crystal & case & functional & remark & net s spin on the atom (in its PAW sphere) [electrons] & net p spin on the atom (in its PAW sphere) [electrons] & net d spin on the atom (in its PAW sphere) [electrons] \\
\hline
amorphous InGaZnO4 of low density (5.53 g/cm³) & Ga atom (neighbours O at 1.85, 1.86, 1.93, 2.01 and 2.18 Å; nearest metal Zn at 2.77 Å; 3.26 Å from the defect) at interstitial H (charge 0; as H on metal; nearest metals Zn at 1.8 Å, Zn at 1.8 Å, Zn at 2.8 Å, Ga at 3.1 Å and Ga at 3.1 Å) & r²SCAN & a learned potential made the glass; the structure isn't a minimum in HSE06; this form is never the stable one in HSE06 & -0.002 & -0.002 & 0.002 \\